First-principles data

crystal & symmetry & case & functional & remark & result \\
\hline
α-cristobalite SiO2(101) with 4.9 single silanols per nm² & - & band of the bend of OH bonded to Hf and Si (one mode per cell) at the reacting site before the step O-HfCl2(OH)* + H2O → O-HfCl(OH)2* + HCl (earlier: HfCl4 binds at O-H and loses Cl as HCl, then H2O replaces the grafted group's Cl with OH, releasing HCl), 1.6 nm² cell & rev-vdW-DF2 & such values missed their lab check in r2SCAN+rVV10 & harmonic wavenumber 1019 cm-1 \\
amorphous InGaZnO4 surface model (OH coverage = 6.9 nm⁻²) & - & band of the Al-O stretch of OH bonded to Al and In (one mode per cell) at the reacting site before the step O-AlCl2* + H2O → O-AlCl(OH)* + HCl (earlier: AlCl3 monomer binds at O-H and loses Cl as HCl), lateral cell size 1.2 nm² & PBEsol & such values missed their lab check in r2SCAN+rVV10; one small patch, and a learned potential made the glass & harmonic wavenumber 686 cm-1 \\
bare Rh(111) & - & band of the antisymmetric C-H stretch of CH3 bonded to C (the 3rd highest in wavenumber of 3 such; one mode per cell) at the reacting site after the step ZnEt2 → ZnEt* + Et*, 1.0 nm² cell & r2SCAN+rVV10 & such values missed their lab check in r2SCAN+rVV10; the product may have lower forms & harmonic wavenumber 2955 cm-1; anharmonic wavenumber (Morse estimate) 2813 cm-1; harmonic wavenumber with D in place of H 2187 cm-1 \\
a-Si3N4 surface (4.3 NH2 nm⁻², 4.3 NH nm⁻²) & - & band of the symmetric N-H stretch of NH2 bonded to Si (2 modes per cell) at the reacting site before the step N-H* + Hf(NMe2)4 → N-Hf(NMe2)3* + HNMe2, lateral cell size 1.2 nm² & PBEsol & such values missed their lab check in r2SCAN+rVV10; one small patch, and a learned potential made the glass & harmonic wavenumber (intensity-weighted mean) 3405 cm-1 \\
MgO & - & boron-vacancy pair (B_Mg–V_Mg), charge -1, Cs symmetry, local vibrational mode: the 3rd highest of 4, mainly a stretch of O-B & RPBE at r2SCAN's lattice & its lab check passed, but had no case like this & harmonic wavenumber 811 cm-1 \\
4H-SiC & P6_3mc & boron-gallium pair (B_Si–Ga_Si), 4H polytype, charge 0, C1 symmetry, local vibrational mode: the highest of 2, mostly of atoms other than the defect's B, in a phonon gap & RPBE at r2SCAN's lattice & its lab check passed, but had no case like this & harmonic wavenumber (96-site cell, one k-point) 669 cm-1 \\
GaAs & - & arsenic-boron pair (As_Ga–B_Ga), charge +1, Cs symmetry, local vibrational mode: the 3rd highest of 3 & RPBE at r2SCAN's lattice & - & harmonic wavenumber (64-site cell, one k-point) 514 cm-1 \\
otherwise H-covered Si(001)-2×1 & - & band of the umbrella of GeH3 bonded to Ge (one mode per cell) at the reacting site after the step Ge2H6(g) → Ge2H5* + H* (at the two atoms of one dimer (bare Si and bare Si)), 2.4 nm² cell & r2SCAN+rVV10 & the product may have lower forms & harmonic wavenumber 787 cm-1; harmonic wavenumber with D in place of H 564 cm-1 \\
2H-WS2 & - & nitrogen-hydrogen pair (N_S–H_i), 2H polytype, at the measured lattice, charge 0, C3v symmetry, local vibrational mode: the highest of 4, mainly a stretch of N-H & HSE06 & - & harmonic wavenumber 3525 cm-1 \\
hydroxylated (-111)-oriented monoclinic HfO2 surface with 2.3 × 10¹⁴ terminal and 2.3 × 10¹⁴ bridging OH per cm² & - & band of the antisymmetric Mo-O stretch of O bonded to Hf and Mo (2 modes per cell) at the reacting site before the step O-H* + O-MoO2Cl* → (O)2MoO2* + HCl (earlier: MoO2Cl2 binds at O-H and loses Cl as HCl), lateral cell size 1.3 nm² & PBEsol & such values missed their lab check in r2SCAN+rVV10; other bonds also changed, which the equation doesn't show & harmonic wavenumber (intensity-weighted mean) 808 cm-1 \\
bare ruthenium (0001) substrate & - & band of the umbrella of CH3 bonded to three Ru (3 modes per cell) at the reacting site after the step AlMe2* → AlMe* + Me* (earlier: AlMe3 monomer dissociates at its bond to Me), lateral cell size 1.0 nm² & rev-vdW-DF2 & such values missed their lab check in r2SCAN+rVV10; one Me had left the Al atom beforehand, which the equation doesn't show; the product may have lower forms & harmonic wavenumber (intensity-weighted mean) 1151 cm-1 \\
Ge(111), with one H on each top Ge atom & - & band of the bend of GeH bonded to three Ge (8 modes per cell) at the reacting site after the step Ge-H* + MoO2Cl2 → Ge-MoO2Cl* + HCl, 1.2 nm² cell & rev-vdW-DF2 & the product may have lower forms & harmonic wavenumber (intensity-weighted mean) 537 cm-1 \\